DFT results

r2SCAN gives Ti3NiRh2 in P4/mmm a volume of 14 Å³ per atom.

r2SCAN+rVV10 gives Zn2HgPbS4 in R3m a volume of 24 Å³ per atom.